Compound  Space group  Case  Method  Result
HfZr₂CN₂  C2, monoclinic  C2 site ordering, fraction of unlike pairs = 50%  GGA-PBE  DOS near EF (about ±0.4 eV) 0.272 states/eV per atom; energy relative to the Imm2 ordering -2.611 meV per atom
Cr₅FeSe₃Te₃  P3m1, trigonal  -0.5% (0001) biaxial strain  r²SCAN  DOS near EF (about ±0.4 eV) 0.599 states/eV per atom; spin polarization near EF 9.07 %; maximum atom-resolved spin moment 3.803 μ_B
ordered PbS₀.₅Se₀.₅Te  C2/m, monoclinic  -  rSCAN  DOS near EF (about ±0.4 eV) 0.388 states/eV per atom
ordered In₁.₅Ga₁.₅N₂As  Cm, monoclinic  +2% (001) biaxial strain  GGA-PBEsol  DOS near EF (about ±0.4 eV) 0.082 states/eV per atom; ⟨σ∥⟩ (tension positive) 2.541 GPa